DFT results

orthorhombic Zr3Ga4 (space group Immm); GGA-PBEsol; DOS near EF (about ±0.2 eV) 0.475 states/eV per atom